First-principles data

Cl substituting for S (next to 2 Mo and 1 Nb) in NbMo3S3Se5 (Cm) (1 in 6) was studied in r2SCAN+rVV10 (remark: doubtful: it includes the strain energy of another functional's geometry), where its substitution energy equals -0.43 eV.
the Co3PdNi2(110) surface (P4/mmm) (3.5 Å thick layer) was studied in DFT-r2SCAN, where its work function equals 4.75 eV.
the NbNi2(10-10) surface (P63/mmc) (8.2 Å thick layer) was studied in DFT-r2SCAN, where its mean distance to the nearest neighbour equals 2.448 Å, its distance between the film's outermost nuclei equals 7.000 Å and its shortest distance between two atoms equals 2.277 Å.
Within GAM, the Cs2NiPo2(100) surface (Immm) (7.9 Å thick layer) is found to have a work function of 2.02 eV.